Computed values

- Pt<sub>3</sub>Ag<sub>2</sub>Cu<sub>2</sub> (space group C2/m): HSE06 DOS within ~0.2 eV of E<sub>F</sub> 0.301 states/eV per atom
- Ta<sub>3</sub>Pd<sub>2</sub>PtIn<sub>3</sub> (space group P-62m): LDA DOS within ~0.2 eV of E<sub>F</sub> 0.711 states/eV per atom
- NbS<sub>2</sub> (space group R-3m): r2SCAN-L DOS within ~0.2 eV of E<sub>F</sub> 0.651 states/eV per atom, average Fermi velocity 4.088 10⁵ m/s
- ordered YAs<sub>0.5</sub>Sb<sub>0.5</sub> (space group P3m1), pressurized to 1.5 GPa: r2SCAN DOS within ~0.2 eV of E<sub>F</sub> 0.139 states/eV per atom
- ZrSe<sub>3</sub> (space group Cmcm), -3% (010) biaxial strain: r2SCAN+rVV10 DOS within ~0.2 eV of E<sub>F</sub> 0.061 states/eV per atom
- C15 LuNi<sub>2</sub>: r2SCAN+rVV10 DOS within ~0.2 eV of E<sub>F</sub> 0.585 states/eV per atom
- Sr<sub>2</sub>Au<sub>2</sub>Bi (space group Cmmm): HSEsol DOS within ~0.2 eV of E<sub>F</sub> 0.229 states/eV per atom
- In2BSbAs2 (space group Imm2), +1% uniaxial strain along [100]: PBEsol DOS within ~0.2 eV of E<sub>F</sub> 0.151 states/eV per atom, elastic strain energy 0.420 meV/atom, σ (uniaxial, tension positive) 0.661 GPa
- Fe<sub>5</sub>Pt<sub>4</sub>Ni (space group Pmmm): PBEsol DOS within ~0.2 eV of E<sub>F</sub> 0.644 states/eV per atom, spin polarization near E<sub>F</sub> -38.48 %, highest spin magnetic moment among all atomic sites 2.856 μB
- Ba<sub>2</sub>Pt<sub>2</sub>Pd<sub>2</sub>Sb<sub>3</sub> (space group I-4m2): HSE12s DOS within ~0.2 eV of E<sub>F</sub> 0.311 states/eV per atom
- B<sub>4</sub>NP<sub>2</sub>Sb (space group Pm): HSE06 DOS within ~0.2 eV of E<sub>F</sub> 0.025 states/eV per atom
- Ir4Zn5 (space group I4/mmm): r2SCAN DOS within ~0.2 eV of E<sub>F</sub> 0.725 states/eV per atom